Calculated properties

YbNiGa$_{2}$ in Cmcm
functional: r2SCAN
shortest Ni–Ga bond length: 2.45 Å
shortest Yb–Ni bond length: 2.80 Å

Y$_{2}$Ir$_{7}$B$_{3}$ in P6/mmm
functional: r2SCAN
ρλ product along the least favorable axis: 21.1 ×10⁻¹⁶ Ω m²